{"compound": "underdense amorphous InGaZnO₄ of density 5.53 g/cm³", "system": "O atom (bonded to 1 In, 1 Ga and 1 Zn; 3.33 Å from the defect) at an O vacancy holding two H (charge 0; as two H on metals; the missing O was bonded to 1 In, 1 Ga and 1 Zn; nearest metals Zn at 2.6 Å, In at 2.6 Å, Ga at 2.7 Å, Zn at 2.9 Å and Zn at 3.2 Å)", "method": "DFT (r2SCAN)", "remark": "such values missed their lab check; a learned potential made the glass", "NQCC C_Q for ¹⁷O [MHz]": 5.46, "EFG tensor asymmetry": 0.31}